DFT results

Formula	Space group	Case	Theory	Work function [eV]
Ag4Cu3	I4mm	(100) surface, 7.1 Å thick layer	PBEsol	4.40
TiNb4	C2/m	(100) surface, 13.4 Å thick layer	optB88-vdW	4.00